Simulation summary

the gas-phase dissociative ionization e⁻ + NEtMe2 → NMe2⁺ (rearranged) + C2H5 + 2 e⁻ (parent molecule: ethyldimethylamine) was studied in CCSD(T)//ωB97X-D3(BJ), where its thermochemical threshold energy at 0 K equals 9.04 eV. Within ωB97M-V//ωB97X-D3(BJ), the gas-phase dissociative electron attachment e⁻ + Co(CO)2(NO)(thf) → Co(CO)2(thf)⁻ (as loosely held pieces) + NO (thf: tetrahydrofuran) (remark: not checked against measurements; spin-contaminated; a ground state's spin is unsure) is found to have a thermochemical threshold energy at 0 K of 1.46 eV. the gas-phase dissociative electron attachment e⁻ + TeMe(NHtBu) → Te(NHtBu) + CH3⁻ was studied in CCSD(T)//ωB97X-D3(BJ) (remark: not checked against measurements), where its thermochemical threshold energy at 0 K equals 2.10 eV. Within CCSD(T)//ωB97X-D3(BJ), the gas-phase ion-pair formation e⁻ + Ge(NHMe)(NEtMe) → Ge(NEtMe)⁻ + NHMe⁺ (rearranged) + e⁻ (remark: not checked against measurements; a ground state's spin is unsure) is found to have a thermochemical threshold energy at 0 K of 8.95 eV. Within CCSD(T)//ωB97X-D3(BJ), the neutral O loss channel in DEA to gaseous MoO2Cl2(OH2) leaving MoOCl2(OH2)⁻ as a loosely bound complex (remark: not checked against measurements; some of this molecule's thresholds have a large triples correction) is found to have a thermochemical threshold energy at 0 K of 4.04 eV. the gas-phase dissociative electron attachment e⁻ + ScCp2H → ScCp2⁻ + H was studied in PBE0-D3(BJ)//ωB97X-D3(BJ) (remark: not checked against measurements; a ground state's spin is unsure), where its thermochemical threshold energy at 0 K equals 2.64 eV. Within PBE0-D3(BJ)//ωB97X-D3(BJ), the gas-phase ion-pair formation e⁻ + Zr(NMe2)3(OSiH3) → Zr(NMe2)2(OSiH3)⁺ + NMe2⁻ + e⁻ (remark: not checked against measurements) is found to have a thermochemical threshold energy at 0 K of 8.82 eV. the gas-phase ion-pair formation e⁻ + Ge(NMe2)2 → Ge(NMe2)⁻ + NMe2⁺ (rearranged) + e⁻ was studied in PBE0-D3(BJ)//ωB97X-D3(BJ) (remark: not checked against measurements; a ground state's spin is unsure), where its thermochemical threshold energy at 0 K equals 8.27 eV. the gas-phase dissociative ionization e⁻ + B(iPr)3 → B(iPr)2⁺ + iPr + 2 e⁻ was studied in r²SCAN-D4//ωB97X-D3(BJ) (remark: not checked against measurements), where its thermochemical threshold energy at 0 K equals 9.45 eV. Within PBE0-D3(BJ)//ωB97X-D3(BJ), the gas-phase dissociative ionization e⁻ + La(NEtMe)2(OH) → La(NEtMe)(OH)⁺ + NEtMe + 2 e⁻ (remark: not checked against measurements) is found to have a thermochemical threshold energy at 0 K of 7.88 eV. the gas-phase dissociative ionization e⁻ + Si(OH)(OMe)3 → Si(OH)(OMe)2⁺ + OCH3 + 2 e⁻ was studied in CCSD(T)//ωB97X-D3(BJ) (remark: not checked against measurements), where its thermochemical threshold energy at 0 K equals 11.65 eV. Within ωB97M-V//ωB97X-D3(BJ), the gas-phase ion-pair formation e⁻ + Sn(tBu)(NMe2)3 → Sn(tBu)(NMe2)2⁻ + NMe2⁺ (rearranged) + e⁻ (remark: not checked against measurements) is found to have a thermochemical threshold energy at 0 K of 6.20 eV.